DFT results

According to r²SCAN, an O atom (bonded to 1 In, 1 Ga and 1 Zn; to 1 In and 2 Ga without the defect; 2.25 Å from the defect) at an O vacancy (charge +2; the missing O was bonded to 1 Ga and 2 Zn; nearest metals Zn at 2.3 Å, Ga at 2.3 Å, Ga at 3.0 Å, Zn at 3.2 Å and Ga at 3.8 Å) in amorphous InGaZnO4 of low density (5.53 g/cm³) (remark: such values missed their lab check; a learned potential made the glass; includes a lasting rearrangement of the glass) has a ¹⁷O quadrupole coupling constant (C_Q) of 5.44 MHz and an EFG asymmetry parameter η of 0.27.